Simulation summary

According to HSE06, AgCu₇Ir₈Re₈S₃₂ in I-42m has a Young's modulus of 164 GPa, a shear modulus of 63 GPa and a bulk modulus of 137 GPa.